Crystal; Space group; Case; Theory; Remark; Result
PdGa3 (1 0 0); No. 63; d_slab = 5.1 Å; HSE06; doubtful; DOS within ~0.2 eV of EF 0.333 states/eV per atom
Ti2VC (11-20); No. 194; d_slab = 4.4 Å; r2SCAN+rVV10; -; DOS within ~0.2 eV of EF 0.731 states/eV per atom
MgMnP (1 0 0); No. 129; d_slab = 7.4 Å; HSEsol; -; "DOS within ~0.2 eV of EF 0.152 states/eV per atom; spin polarization near the Fermi level -32.05 %; largest single-site spin moment (m_max) 3.838 μ_B"
Ta4W5; P-3m1; (10-10) surface, 15.7 Å film; HSE06; -; DOS within ~0.2 eV of EF 0.664 states/eV per atom
CrAs2; No. 12; -; v2-sregTM; -; DOS within ~0.2 eV of EF 0.420 states/eV per atom
AlB2-type ScZn2; -; -; PBEsol; -; "DOS within ~0.2 eV of EF 0.711 states/eV per atom; Fermi velocity averaged over the Fermi surface 4.669 10⁵ m/s; Voigt–Reuss–Hill shear modulus 57.12 GPa; isotropic Young's modulus in the Voigt–Reuss–Hill (VRH) scheme 140.6 GPa; elastic stiffness coefficient c11 194.0 GPa; elastic stiffness coefficient c12 49.18 GPa"
CaRhN (1 1 0); No. 123; d_slab = 7.5 Å; r2SCAN+SOC; -; DOS within ~0.2 eV of EF 0.398 states/eV per atom
Mg5Rh6Bi; Cmmm; (010) surface, 6.6 Å film; PBEsol; -; DOS within ~0.2 eV of EF 0.683 states/eV per atom
Ni6Ge2Si (10-10); No. 189; d_slab = 5.6 Å; r2SCAN; -; DOS within ~0.2 eV of EF 0.600 states/eV per atom
BaPtGa2; No. 166; -; r2SCAN-L; -; "DOS within ~0.2 eV of EF 0.813 states/eV per atom; Fermi velocity averaged over the Fermi surface 4.392 10⁵ m/s"
Co3Pd; -; (0001)-oriented film, ca. 8 Å thick, outermost palladium exchanged for tungsten; LDA; -; "DOS within ~0.2 eV of EF 1.317 states/eV per atom; spin polarization near the Fermi level -44.74 %; largest single-site spin moment (m_max) 1.166 μ_B"
Sc4PdGa3 (1 1 0); No. 123; d_slab = 7.0 Å; HSE06; -; DOS within ~0.2 eV of EF 0.715 states/eV per atom
Ti2NiAu; P4mm; (110) surface, 4.5 Å film; HISS; -; DOS within ~0.2 eV of EF 0.423 states/eV per atom
Rh5CuAl6 (0 0 1); No. 71; d_slab = 12.8 Å; PBEsol; -; DOS within ~0.2 eV of EF 0.375 states/eV per atom
α′-Ag3In (3 1 1); No. 221; d_slab = 7.5 Å; rMS-RPBEl; doubtful; DOS within ~0.2 eV of EF 0.370 states/eV per atom
AuGa (1 0 0); No. 62; d_slab = 12.1 Å; PBEsol; doubtful; DOS within ~0.2 eV of EF 0.323 states/eV per atom